{"compound": "hafnium zirconate (HfZrO4)", "space_group": "Pc", "system": "Ga atom occupying a Hf lattice site, total spin moment of 2 μB in the +1 charge state and 1 μB in the 0 charge state, with a metastable structure in the +1 charge state", "method": "DD-r2SCAN", "remark": "the same atoms are lower as another defect; the host also self-traps holes; such values missed their lab check", "vertical valence-band-to-defect transition energy, initial charge +1 [eV]": 2.20}
{"compound": "YAu2Si2", "space_group": "I4/mmm", "method": "r2SCAN", "remark": "not checked against measurements", "SF, summed over both spins [Å⁻²]": 17.8, "Fermi velocity averaged over the Fermi surface [×10⁵ m/s]": 8.82, "DOS at EF [states/(eV atom)]": 0.246}
{"compound": "Hf(NMe2)4 adsorbed on 4H-SiC(0001), with one H on each top Si atom", "system": "1.02 intact molecules per nm²", "method": "r2SCAN+rVV10", "surface preparation energy (distortion to the adsorption geometry) [eV]": 0.00, "distortion energy of the adsorbate, E_dist,ads [eV]": 0.08, "interaction energy between the deformed adsorbate and the deformed surface [eV]": -0.61, "adsorption energy contribution from nonlocal vdW correlation [eV]": -0.57}
{"compound": "the gas-phase oxidative addition Rh(acac)(CO) + N2H4 → Rh(acac)(NH2)2(CO)", "system": "acac: acetylacetonate", "method": "transition-state theory with Eckart tunneling on ωB97M-V//ωB97X-D3(BJ)", "remark": "this method missed its lab check on rates; spin-contaminated; may be far slower at low pressure", "log10 k at 100 °C (high-pressure limit, k in cm³ molecule⁻¹ s⁻¹)": -21.9, "log10 k at 200 °C (high-pressure limit, k in cm³ molecule⁻¹ s⁻¹)": -20.3, "log10 k at 300 °C (high-pressure limit, k in cm³ molecule⁻¹ s⁻¹)": -19.3, "log10 k at 400 °C (high-pressure limit, k in cm³ molecule⁻¹ s⁻¹)": -18.5}